Simulation summary

r2SCAN predicts that ordered Ga0.5Al0.5WO4 (space group Cm) has a density of 8.07 g/cm³ and a cohesive energy of 6.20 eV/atom. r2SCAN gives GePbPdPt4 (space group P4/mmm) a density of 16.49 g/cm³, an energy above competing phases of -12 meV/atom, a cohesive energy of 5.10 eV/atom and a states at Fermi level of 0.15 per eV per atom. r2SCAN predicts that VOsP (space group Pnma) has a density of 11.16 g/cm³, an energy above competing phases of -7 meV/atom, a cohesive energy of 6.02 eV/atom and a states at Fermi level of 0.18 per eV per atom. r2SCAN predicts that P7Zr8 (space group P4332) (no spin) has a density of 5.39 g/cm³, a cohesive energy of 6.06 eV/atom and a states at Fermi level of 0.494 per eV per atom. r2SCAN predicts that ClF2GeK (space group P21/m) has a density of 2.76 g/cm³, an energy above competing phases of 52 meV/atom and a cohesive energy of 3.80 eV/atom. r2SCAN predicts that HfN (space group P63/mmc) has a density of 13.75 g/cm³, a cohesive energy of 7.49 eV/atom and a states at Fermi level of 0.099 per eV per atom. In the lab, HfN (Fm-3m) shows a density of 14 g/cm³ (theoretical density) and a cohesive energy of 371 kcal/mol, or 8.04 eV per atom. r2SCAN gives ordered Zr0.5Ti0.5H (space group Pmmm) a density of 5.09 g/cm³, a cohesive energy of 4.19 eV/atom and a states at Fermi level of 0.441 per eV per atom. r2SCAN predicts that Cr3H8Ta (space group Pm-3m) (no spin) has a density of 7.87 g/cm³, a cohesive energy of 3.03 eV/atom and a states at Fermi level of 0.349 per eV per atom. PBE predicts that AuCsPt2Te4 (space group Cmmm) has a density of 6.24 g/cm³, an energy above competing phases of 124 meV/atom and a cohesive energy of 3.45 eV/atom. r2SCAN+rVV10 gives F6SnZr (space group P2/c) a density of 5.01 g/cm³, an energy above competing phases of -6 meV/atom and a cohesive energy of 5.32 eV/atom. Experimentally, F6SnZr (phase not stated) has a density of 4.21 g/cm³ (298 K). optB86b-vdW gives Sb2Te3 (space group P-3m1) a density of 6.23 g/cm³ and an energy above competing phases of 11 meV/atom. When Sb2Te3 (R-3m) is measured, the density is 6.5 g/cm³ (300 K). PBEsol predicts that Be4Li (space group P-3m1) has a density of 1.63 g/cm³ and a states at Fermi level of 0.23 per eV per atom. r2SCAN+rVV10 predicts that AlCs2H6Na (space group Fm-3m) has a density of 3.45 g/cm³, an energy above competing phases of 7 meV/atom and a cohesive energy of 2.40 eV/atom. r2SCAN+rVV10 gives AlTe2Tl (space group I4/mcm) a density of 6.52 g/cm³, an energy above competing phases of -100 meV/atom and a cohesive energy of 3.33 eV/atom. r2SCAN predicts that KCrSe2 (space group R-3m) has a density of 4.39 g/cm³, an energy above competing phases of -57 meV/atom and a cohesive energy of 3.48 eV/atom. r2SCAN gives AlPt2Tm (space group Fm-3m) a density of 14.05 g/cm³, an energy above competing phases of 192 meV/atom and a states at Fermi level of 0.42 per eV per atom. r2SCAN gives Ag3AsBr6 (space group C2/m) a density of 5.37 g/cm³, an energy above competing phases of 40 meV/atom and a cohesive energy of 2.38 eV/atom. r2SCAN gives AlGaLa (space group P-6m2) a density of 5.28 g/cm³, an energy above competing phases of -11 meV/atom, a cohesive energy of 4.15 eV/atom and a states at Fermi level of 0.50 per eV per atom. r2SCAN gives CaPdSn2 (space group Cmcm) a density of 6.86 g/cm³, an energy above competing phases of -10 meV/atom, a cohesive energy of 3.86 eV/atom and a states at Fermi level of 0.31 per eV per atom. r2SCAN+rVV10 predicts that SrLaSn2As (space group P21/m) has a density of 5.74 g/cm³, an energy above competing phases of 37 meV/atom, a cohesive energy of 4.28 eV/atom and a states at Fermi level of 0.05 per eV per atom. r2SCAN+U predicts that CaF6Ni (space group R-3) has a density of 3.46 g/cm³ and an energy above competing phases of -63 meV/atom. r2SCAN+rVV10 gives H6IrRb2Tl (space group Fm-3m) a density of 6.43 g/cm³, an energy above competing phases of 29 meV/atom and a cohesive energy of 2.87 eV/atom. r2SCAN predicts that α-quartz O2Si (space group P3221) has a density of 2.63 g/cm³, an energy above competing phases of -390 meV/atom and a cohesive energy of 6.47 eV/atom. Experiment gives it a density of 2.6 g/cm³ (quartz, 293 K) and a cohesive energy of 1859 kJ/mol, or 6.4226 eV per atom (α-quartz, 298 K, enthalpy of atomisation from thermochemical data). r2SCAN gives B4MgMn (space group Pbam) a density of 3.90 g/cm³, an energy above competing phases of -5 meV/atom, a cohesive energy of 5.25 eV/atom and a states at Fermi level of 0.11 per eV per atom.